Simulation summary

ordered ZnS0.5Te0.5 (P3m1) was studied in PBEsol0+SOC, where its theoretical band gap equals 1.49 eV. In the lab, ZnS0.5Te0.5 (alloy) shows a band gap of 2.36 eV.